Computed values

matlockite (PbFCl) (P4/nmm), -4.5% uniaxial strain along [001] by PBEsol -> cell length a 4.139 Å, c-axis length 6.870 Å, volumetric mass density 7.383 g cm⁻³, mean nearest-neighbour (NN) spacing 2.687 Å, minimum first-shell coordination distance d$_{min}$ of Pb 2.518 Å, longest Pb–neighbour distance in the first coordination sphere 2.518 Å [experimental value: unstrained PbFCl (matlockite, P4/nmm): a = 4.106, c = 7.23 Å; unstrained PbFCl (matlockite, P4/nmm): density 7.129 g/cm³]
orthorhombic KBiHf$_{2}$O$_{6}$ (Amm2) by mBJ (remark: doubtful) -> conduction-band effective mass 1.35 m₀